orthorhombic IrSbTe (space group Pca21, no. 29) was studied in LDA (remark: doubtful: it includes the strain energy of another functional's geometry), where its formation energy equals -0.3 eV/atom.
Within optPBE-vdW, rhombohedral Ta2NbWC3 (space group R3m, no. 160) (remark: doubtful: it includes the strain energy of another functional's geometry) is found to have a formation energy of -0.5 eV/atom.
orthorhombic La2GaAl5 (space group Amm2, no. 38) was studied in r2SCAN, where its formation energy equals -0.5 eV/atom.
Within r2SCAN, trigonal Pb5CdS6 (space group P-3m1, no. 164) is found to have a formation energy of -0.7 eV/atom.
Within optPBE-vdW, Zr3Ru2NiGa3 (space group P-62m) (remark: doubtful: it includes the strain energy of another functional's geometry) is found to have a formation energy of -0.6 eV/atom.
Within HSE06, orthorhombic YPd3Au4 (space group Immm, no. 71) (remark: doubtful: it includes the strain energy of another functional's geometry) is found to have a formation energy of -0.6 eV/atom.
Within RPA@r2SCAN, cubic Ta6RhNi (space group Pm-3, no. 200) is found to have a formation energy of -0.2 eV/atom.
Within r2SCAN+SOC, trigonal IrPd2Te6 (space group P-31m, no. 162) (remark: doubtful: it includes the strain energy of another functional's geometry) is found to have a formation energy of -0.3 eV/atom.
orthorhombic silver gallium sulfide (space group Pmn21, no. 31) was studied in r2SCAN, where its formation energy equals -0.5 eV/atom. When AgGaS2 (I-42d) is measured, the formation enthalpy is -302.8 kJ/mol (298 K, EMF).
hexagonal Zr2V3Ir (space group P63/mmc, no. 194) was studied in r2SCAN, where its formation energy equals -0.5 eV/atom.
Within HSE06+D3(BJ), monoclinic Sn3Ge2Se10 (space group C2/m, no. 12) (remark: doubtful: it includes the strain energy of another functional's geometry) is found to have a formation energy of -0.3 eV/atom.
Within r2SCAN+rVV10, cubic YAuAgIn (space group F-43m, no. 216) is found to have a formation energy of -0.6 eV/atom.